DFT results

MgHf2Sn (P4/mmm) / DFT-PBEsol / elastic stiffness coefficient c13 73.66 GPa / elastic stiffness coefficient c33 142.2 GPa / elastic stiffness coefficient c44 79.57 GPa / directionally averaged bare plasma frequency 4.999 eV / ωp (basal plane) 5.291 eV / Drude plasma frequency for light polarized along c 4.356 eV